DFT results

When ordered Ge$_{0.75}$Sn$_{0.25}$O$_2$ [C2/m, monoclinic] is calculated with r2SCAN, the atomic volume is 10.0 Å³/atom.